Computed values

the reaction BHF2* → BHF* + F* on Mo(321) | rev-vdW-DF2 | breaking F-B bond distance at the TS 1.74 Å | modulus of the imaginary harmonic frequency of the transition structure on a rigid slab 237 cm^-1 | Bader charge on the adsorbate in the transition state (net) -0.91 e | ZPE(TS) − ZPE(reactant state) -0.03 eV